Relaxed structures from a DFT study of the aqueous cleavage of the Al-As bond of Al(OH)2(H2O)-AsH2 (a cluster model of AlAs) by water; 3 further explicit waters, hydrolysis

They can include metastable forms and fragments. Learned potentials proposed many of the starting structures.

The reactants' complex (1 Al, 1 As, 14 H and 7 O atoms, singlet), relaxed in B3LYP-D4 in a continuum of water:
23
pbc="F F F"
O -0.556 0.832 -0.481
Al 0.751 -0.46 -0.655
O 2.282 0.344 -0.316
O 0.383 -1.578 0.662
As 0.408 -1.424 -2.888
O -2.966 -0.132 -0.675
O 2.307 1.979 1.817
O -2.197 -2.341 0.685
O -0.335 2.455 1.54
H -0.509 1.488 0.292
H 2.747 0.753 -1.059
H -1.231 -2.1 0.734
H 0.984 -2.325 0.789
H 1.545 -2.435 -2.746
H 1.295 -0.409 -3.607
H -3.169 -0.387 -1.589
H -2.791 -0.987 -0.196
H 2.356 1.348 1.047
H 2.546 1.453 2.595
H -1.517 0.521 -0.584
H -2.509 -2.338 1.602
H -0.459 3.387 1.304
H 0.637 2.355 1.73

The products' complex (1 Al, 1 As, 14 H and 7 O atoms, singlet), relaxed in B3LYP-D4 in a continuum of water:
23
pbc="F F F"
O -0.829 -0.714 -2.743
Al 0.212 -0.232 -1.434
O 0.135 1.456 -0.948
O 1.91 -0.655 -1.544
As -3.43 0.305 0.257
O 3.27 -1.031 0.764
O 0.418 1.81 1.73
O -0.46 -1.254 -0.038
O 0.885 -0.858 2.087
H -0.782 -0.229 -3.577
H -0.701 1.909 -1.129
H 0.059 -1.158 0.857
H 2.142 -1.383 -2.139
H -3.168 1.658 -0.388
H -4.097 0.897 1.49
H 0.345 1.73 0.741
H 3.682 -1.907 0.729
H 1.171 2.399 1.884
H -4.739 0.079 -0.484
H -1.403 -1.05 0.164
H 0.762 0.126 2.105
H 2.817 -0.918 -0.116
H 1.802 -0.979 1.732

An intermediate (1 Al, 1 As, 14 H and 7 O atoms, singlet), relaxed in B3LYP-D4 in a continuum of water:
23
pbc="F F F"
O -0.931 -2.387 -0.446
Al 0.212 -1.089 -0.225
O -0.081 0.156 -1.404
O 1.907 -1.495 -0.062
As -0.389 0.017 1.985
O -3.489 -1.297 -0.165
O -2.586 1.171 -1.196
O 3.336 0.756 0.438
O 1.653 2.317 -1.064
H -2.625 -1.763 -0.237
H 0.503 0.946 -1.344
H 2.883 -0.112 0.27
H 2.148 -2.23 0.519
H -1.715 0.718 2.06
H 0.529 1.106 2.464
H 4.213 0.67 0.037
H -0.46 -0.843 3.216
H -0.8 -3.204 0.055
H -1.661 0.823 -1.315
H -2.907 1.344 -2.093
H 1.244 2.969 -0.475
H 2.303 1.832 -0.496
H -3.287 -0.405 -0.522

An intermediate (1 Al, 1 As, 14 H and 7 O atoms, singlet), relaxed in B3LYP-D4 in a continuum of water:
23
pbc="F F F"
O -1.331 0.599 0.868
Al 0.404 0.583 1.46
O 0.849 2.046 2.26
O 1.284 0.411 -0.119
As 0.843 2.886 -2.017
O 0.391 -1.776 -1.337
O -1.594 0.108 -1.59
O 0.527 -0.851 2.435
O -0.01 -3.079 0.978
H -2.069 0.287 1.416
H 0.88 2.865 1.748
H 1.07 -0.419 -0.64
H 1.157 1.239 -0.803
H -0.257 3.476 -1.128
H -0.19 2.276 -2.977
H -0.966 -0.649 -1.666
H 0.884 -2.303 -1.984
H -1.099 0.862 -1.973
H -1.519 0.39 -0.139
H 1.281 -0.953 3.033
H -0.931 -3.327 1.146
H 0.228 -2.363 -0.548
H 0.167 -2.306 1.577

An intermediate (1 Al, 1 As, 14 H and 7 O atoms, singlet), relaxed in B3LYP-D4 in a continuum of water:
23
pbc="F F F"
O -1.027 0.278 -2.067
Al 0.674 0.253 -1.122
O 1.534 1.137 -2.366
O -0.119 1.192 0.295
As 0.799 0.184 3.16
O 2.348 0.313 -0.044
O -3.016 -0.611 -0.636
O 0.549 -1.5 -0.931
O -1.307 -1.933 1
H -1.272 1.104 -2.514
H 1.064 1.339 -3.185
H -1.087 1.28 0.297
H 0.166 0.902 1.28
H 1.549 1.457 3.565
H 2.097 -0.513 2.725
H -3.484 0.098 -0.169
H 2.896 1.109 -0.148
H -2.492 -1.089 0.062
H -1.845 -0.037 -1.555
H 1.346 -1.95 -0.619
H -0.593 -1.83 0.314
H 2.231 0.183 0.926
H -1.012 -1.365 1.732

A reactant or product on its own (1 Al, 1 As, 6 H and 3 O atoms, singlet), relaxed in B3LYP-D4 in a continuum of water:
11
pbc="F F F"
O 0.458 1.807 -0.944
Al -0.248 0.541 0.032
O -1.891 0.882 0.514
O -0.658 -0.78 -1.293
As 1.225 -0.371 1.772
H 1.418 1.811 -1.053
H -2.032 1.313 1.367
H 0.033 -1.028 -1.933
H -1.11 -1.601 -1.029
H 2.277 -0.845 0.769
H 0.527 -1.729 1.798
